Simulation summary

At the DFT (r2SCAN) level, interstitial F diffusion in tungsten mononitride in #221 (in its equilibrium configuration F kicks out a host N atom and occupies its site) (remark: not checked against measurements; the lowest interstitial has a host atom off its site, which may take a high barrier to reach; in the undisturbed crystal it would dissolve less, bind to vacancies much more strongly and perhaps move faster; a lower path may have been missed; reaching this path from the most stable site may cost more) shows a migration barrier for diffusion in three dimensions (without zero-point energy) of 4.68 eV and a migration barrier for diffusion in three dimensions (with zero-point energy) of 4.71 eV.
According to HSE06 on r2SCAN geometries, an O atom (bonded to 1 In and 3 Zn; 3.54 Å from the defect) at interstitial H (charge +1; as a hydroxyl; nearest metals In at 2.6 Å, In at 2.7 Å, Zn at 2.8 Å, Zn at 3.0 Å and In at 3.1 Å) in underdense amorphous InGaZnO$_{4}$ of density 5.53 g/cm³ (remark: such values missed their lab check; a learned potential made the glass) has a quadrupole coupling C_Q of ¹⁷O of -1.72 MHz.
According to rev-vdW-DF2, Hf(NH$_{2}$)Cl$_{4}$(a) → Hf(NH$_{2}$)Cl$_{3}$(a) + Cl(a) on HfN(100)-Hf/N (remark: this method puts whole depositions too far uphill; the program warned about an electronic state) has a reaction energy (each species adsorbed separately) of -0.41 eV.
According to DFT (PBEsol), the band of the rock of CH3 bonded to N (mixed with the bend of CH bonded to two C and Hf; the 3rd highest in wavenumber of 3 such; 4 modes per cell) at the reacting site after the step O-H* + HfCp(NMe2)3 → O-Hf(C5H5)(NMe2)2* + HNMe2 on α-cristobalite SiO2(101) with 4.9 single silanols per nm² (1.6 nm² cell) (remark: such values missed their lab check in r2SCAN+rVV10; the product may have lower forms) has a harmonic wavenumber (intensity-weighted mean) of 1038 cm-1.
At the HISS level, Zn on La's site in hexagonal La2O3 in P-3m1 (net spin 1 μB at charge -2 and 0 μB at charge -3) (remark: one charge is never the lowest (negative U); such barriers missed their lab check, and real ones can be far lower) shows a classical capture barrier from the configuration-coordinate curves (electron capture at charge -2) of 0.06 eV and a Marcus capture barrier (electron capture at charge -2) of 0.07 eV.
At the DFT (r2SCAN) level, an In atom (bonded to 6 O; 3.93 Å from the defect) at an O vacancy (charge 0; the missing O was bonded to 2 In and 1 Ga; nearest metals Ga at 1.6 Å, In at 2.0 Å, In at 2.2 Å, Ga at 3.0 Å and In at 3.5 Å) in amorphous In-Ga oxide (In:Ga = 3:1) (remark: not checked against measurements; a learned potential made the glass; with the core hole its sign may differ) shows an initial-state In 1s binding-energy shift (relative to its element's mean in the defect-free film) of 0.21 eV and an initial-state In 1s binding-energy shift (relative to the same atom without the defect) of 0.04 eV.
At the r2SCAN+rVV10 level, HfO$_{2}$ (polar orthorhombic, No. 29) doped with Si and Ce on 6.25% and 6.25% of the cation sites respectively (cell and ions relaxed to zero stress, single Hf$_{28}$Si$_{2}$Ce$_{2}$O$_{64}$ SQS cell) shows a mean Bader charge of Si of 3.28 e, a mean Bader charge of Hf of 2.73 e, a mean Bader charge of Ce of 2.42 e and a mean Bader charge of O of -1.37 e.
At the RPBE//rev-vdW-DF2 level, the surface reaction CH$_{3}$OH(ads) + Cl(ads) → CH$_{3}$O(ads) + HCl(ads) on Rh(111) (remark: only an estimate, as no saddle converged) shows an activation barrier from the separately adsorbed reactants of 1.51 eV.
At the transition-state theory on rev-vdW-DF2//r2SCAN+rVV10 (no better than guessing on published processes) level, the initial uptake of bis(ethylcyclopentadienyl)ruthenium after the inhibitor 1-hexyne (100 Pa; a full layer wherever it stays) on adsorbate-free Ru(0001) against non-crystalline Si$_{3}$N$_{4}$ with 4.3 NH$_{2}$ and 4.3 NH per square nanometre (precursor gas at 10 Pa) (remark: this method missed its lab check on sticking probabilities; first steps on ideal surfaces, not a film's selectivity; one patch of a glass that a learned potential made; the slab has a lower form; this approach missed its lab check on selectivity; uptake on Ru(0001) is rough; uptake on Si3N4 is rough) shows a log10 of the uptake rate on Ru(0001) over that on Si3N4 (150 °C) of -39.6, a log10 of the uptake rate on Ru(0001) over that on Si3N4 (250 °C) of -32.1 and a log10 of the uptake rate on Ru(0001) over that on Si3N4 (350 °C) of -26.9.
According to r2SCAN+rVV10 + harmonic transition-state theory on rescaled rev-vdW-DF2 geometries and vibrations, outward H diffusion at Pd(111) (hydrogen at 1.7 atoms/nm², resurfacing from the most favorable site at most 2.15 Å deep to the most favorable surface site, quantum tunneling not included) (remark: almost no barrier, so only a formal rate) has a log10 of the rate constant in s⁻¹ (200 °C) of 12.8, a log10 of the rate constant in s⁻¹ (300 °C) of 12.9 and a log10 of the rate constant in s⁻¹ (400 °C) of 12.9.
According to a collision-limit estimate on ωB97M(2)//PBE0-D3(BJ) with Lindemann falloff, the gas-phase reaction Al(CH3CH(CH2)CH3)2(CH2CHCH2) → Al(CH3CH(CH2)CH3)(CH2CHCH2)(CH3CHCH2) + CH3 (remark: not checked against measurements) has a log10 of an upper bound on the rate constant in s⁻¹ (300 °C, in 100 Pa of N2) of -10.5.
According to r2SCAN+rVV10, the band of the Hf-N stretch of N bonded to two C and Hf (mixed with the rock of CH3 bonded to N; 2 modes per cell) at the reacting site after the step Si-H* + HfCp(NMe2)3 → Si-Hf(C5H5)(NMe2)2* + HNMe2 on Si(100)-(2×1), with one H on each dimer atom (1.2 nm² cell) (remark: not checked against measurements; this method's intensities are noisy on Si and Ge, and weak ones by twofold or more; the product may have lower forms) has an infrared intensity (per cell, field normal to the surface) of 0.5 km/mol.
According to PBEsol (partly with r2SCAN force constants) + T-matrix and Boltzmann transport, B substituting for C (B$_{C}$) in 4H-carborundum in #186 (4H structure, k site of the C sublattice, charge-neutral, 1 unpaired spin, 1E20 defects/cm3) (remark: the same calculation in r2SCAN missed its lab check; leaves out scattering by the defect's spin or reorientation; rough, as its electronic state depends on the k-points; the force constants are rough; sensitive to a small gap between the defect's levels) has a mean phonon-defect scattering rate from the mass change alone (2 THz) of 0.00015 ns⁻¹, a mean phonon-defect scattering rate from the mass change alone (3 THz) of 0.00075 ns⁻¹, a mean phonon-defect scattering rate from the mass change alone (4 THz) of 0.0024 ns⁻¹, a mean phonon-defect scattering rate from the mass change alone (6 THz) of 0.014 ns⁻¹, a mean phonon-defect scattering rate from the mass change alone (8 THz) of 0.061 ns⁻¹ and a mean phonon-defect scattering rate from the mass change alone (12 THz) of 0.073 ns⁻¹.
At the PBE0-D3(BJ) level, the gas-phase reaction Zr(NEtMe)4 → Zr(NEtMe)3 + NEtMe shows a Zr-N distance to the leaving ligand in the reactant of 2.067 Å, a total Wiberg-Mayer bond order to the leaving ligand of 0.92, a relaxed force constant of the bond that breaks of 260 N/m, a Bader charge on the leaving ligand in the reactant of -0.60 e and an electronic dissociation energy to unrelaxed fragments of 397 kJ/mol.
At the ωB97M-V//PBE0-D3(BJ) level, the gas-phase reaction HfCp2Cl2 + H2O → HfCpCl2(OH) + CpH (remark: not checked against measurements) shows a reaction enthalpy at 298 K of 14.0 kJ/mol, a Gibbs energy of reaction at 298 K and 1 bar of -3 kJ/mol, a Gibbs energy of reaction at 500 K and 1 bar of -16 kJ/mol and a Gibbs energy of reaction at 700 K and 1 bar of -28 kJ/mol.
At the r2SCAN+rVV10//PBE0-D3(BJ) level, the gas-phase reaction CH3Br → CH3 + Br shows a reaction enthalpy at 298 K of 278.9 kJ/mol.
At the PBEsol ΔSCF on r2SCAN+rVV10 geometries level, an O atom (in a molecule with no bond to the surface; bonded to C; accepting an H bond from N) of intact adsorbed HCOOH on Si$_{3}$N$_{4}$ (amorphous, 4.3 NH$_{2}$ + 4.3 NH per nm²) (coverage 0.86 × 10¹⁴ cm⁻²) (remark: its lab check passed, but had no case like this; one small patch, and a learned potential made the glass; the surface is metastable, as it has a lower form; less sure, as electrons probably drifted into a level that the hole pulls down) shows a core-level O 1s binding energy (from the vacuum level of the adsorbate-free surface, calibrated to one measured line) of 536.19 eV.
According to a mean-field microkinetic model on r2SCAN+rVV10//rev-vdW-DF2 (worse than guessing on published processes), Ir growth on Ir(111) by thermal ALD with alternating pulses of Ir(Cp)(COD) and H$_{2}$ (doses: 10 Pa for 2 s then 100 Pa for 10 s, with 5 s purges, cod: 1,5-cyclooctadiene) (remark: this model missed its lab check; the model has no sink for the precursor's carbon, so any that stays limits growth; self-limited growth) has a net Ir growth per cycle (400 °C) of 1.4 atoms/nm².
According to ωB97M-V//ωB97X-D3(BJ), gaseous IrOF⁺ (cation of: fluorooxoiridium) has a ground-state spin multiplicity of 2.
At the TASK on r2SCAN geometries level, c-Si (Fd-3m) at a substitutional Bi doping level of 9.2×10²⁰ cm⁻³ (atomic fraction 1.85%) (without spin-orbit coupling, periodic arrangement of neutral dopant atoms, undoped bulk r2SCAN cell dimensions) (remark: the same calculation in HSE06 missed its lab check) shows a calculated change in the band gap (undoped host with as many electrons in jellium) of -0.021 eV, an optical effective mass (undoped host with as many electrons in jellium) of 0.352 m_e and a unscreened plasma energy (undoped host with as many electrons in jellium) of 1.90 eV.
At the ωB97M-V/SMD//B3LYP-D4 level, SiF$_{3}$–CH$_{3}$ + NH$_{2}$O⁻(aq) (Si–C cleavage, low-k SiCOH cluster model) (3 additional explicit water molecules, 1 M etchant, associative mechanism) (remark: this method missed its lab check) shows an electronic energy of the product complex relative to the separated reactants of -205.2 kJ/mol.
According to optB88-vdW//rev-vdW-DF2, conversion of the ring species cyclo[C(CHC)CHCHCHCHCH]* to cyclo[C(CC)CHCHCHCHCH]* with release of H* onto Ru(10$\bar{1}$5) (remark: not checked against measurements) has a reaction energy (each species adsorbed separately) of 0.13 eV.
At the rev-vdW-DF2 level, MoO(NH)(OH)* + H* → MoO(NH)* + H$_{2}$O* on the Mo/N-terminated β-Mo$_{2}$N(001) surface (remark: this method puts whole depositions too far uphill) shows a reaction energy (each species adsorbed separately) of 0.62 eV.
At the transition-state theory on rev-vdW-DF2//r2SCAN+rVV10 level, Hf(NO3)4 adsorbed on a full inhibitor layer of butanethiol (bound by BuSH → C4H9S* + ½ H2; 6.1 per nm²) on bare Cu(111) (1.48 nm² cell) (remark: not checked against measurements; with estimated vibrations) shows a Arrhenius activation energy of molecular desorption (250 °C) of 0.56 eV, a log10 of the rate constant of molecular desorption in s⁻¹ (150 °C) of 11.0 and a log10 of the rate constant of molecular desorption in s⁻¹ (250 °C) of 12.3.
According to DFT (r2SCAN), an O atom (bonded to 2 Ga and 1 Zn; 3.62 Å from the defect) at interstitial H (charge +1; as a hydroxyl; nearest metals Zn at 2.3 Å, Ga at 2.4 Å, Zn at 2.6 Å, Zn at 2.8 Å and Ga at 3.1 Å) in amorphous Ga-Zn mixed oxide with a molar Ga-to-Zn ratio of 2:1 (remark: not checked against measurements; a learned potential made the glass; without the cell's charged background, about 0.2 eV higher per unit of positive charge; with the core hole its sign may differ) has an initial-state O 1s binding-energy shift (relative to its element's mean in the defect-free film) of -0.01 eV and an initial-state O 1s binding-energy shift (relative to the same atom without the defect) of 0.09 eV.
According to DFT (r2SCAN), P substituting for Hf (P$_{Hf}$) in monoclinic hafnium(IV) oxide (defect charge of -1) has a Bader charge of O (one atom 1.6 Å from the defect's centre) of -1.46 e, a Bader charge of O (mean over 2 atoms 1.7 Å from the defect's centre) of -1.44 e, a Bader charge of O (one atom 2.7 Å from the defect's centre) of -1.30 e, a Bader charge of O (mean over 3 atoms 2.8 Å from the defect's centre) of -1.29 e, a Bader charge of Hf (one atom 3.0 Å from the defect's centre) of 2.63 e and a Bader charge of O (one atom 3.3 Å from the defect's centre) of -1.35 e.
According to rev-vdW-DF2, MoCl$_{4}$ on O-precovered Mo(110) (10.7 O/nm²) (periodic surface cell of 1.12 square nanometres) (remark: this method missed its lab check on clean surfaces; it may split as it lands; a ligand has nearly left the adsorbed molecule; the layer has a lower arrangement that the search missed) has an adsorption energy (negative if bound) of -2.91 eV.
At the rev-vdW-DF2 level, SiH$_{2}$OC(CH$_{3}$)(CHC(CH$_{3}$)(O)) adsorbed on Co/Si-terminated CoSi$_{2}$(110) (remark: this method missed its lab check) shows a formation energy (against CH4(g), H2O(g), SiH4(g) and H2(g)) of 2.56 eV.
At the PBE0-D3(BJ)//ωB97X-D3(BJ) level, the removal of one bromine atom from an isolated SiBr$_{2}$I$_{2}$ molecule to leave SiBrI$_{2}$ (remark: not checked against measurements) shows a bond dissociation energy at 0 K of 3.56 eV.
According to ωB97M-V//ωB97X-D3(BJ), the gas-phase dissociation Si(OH)2(OEt)⁺ → Si(OH)(OEt)⁺ + OH (remark: not checked against measurements) has a dissociation energy at 0 K of 5.66 eV.
At the RPBE ΔSCF on r2SCAN+rVV10 geometries level, an F atom (bonded to Al and Ru of the surface; one of 3 alike) of reacted hexafluorobutadiene (split into 3 × F (on Al and Ru) and C4F3 (on Al and Ru)) on pristine RuAl(110) (coverage 1.00 × 10¹⁴ cm⁻²) (remark: not checked against measurements; other products may be lower) shows a core-level F 1s binding-energy shift (relative to F bonded to C in gaseous C4F6, 1.35 Å from its heavy neighbour, after adding the adsorbate-free surface's work function) of -4.79 eV.
According to LAK on r2SCAN geometries, a Zn atom (bonded to 4 O; 2.69 Å from the defect) at interstitial H (charge -1; as H on metal; nearest metals Ga at 1.8 Å, In at 2.1 Å, Zn at 2.6 Å, Zn at 2.7 Å and In at 3.0 Å) in amorphous multicomponent oxide with In, Ga and Zn cations in a mole ratio of 2:1:1 (remark: such values missed their lab check; a learned potential made the glass; usually not the lowest form at this charge) has a quadrupole coupling C_Q of ⁶⁷Zn of -21.1 MHz.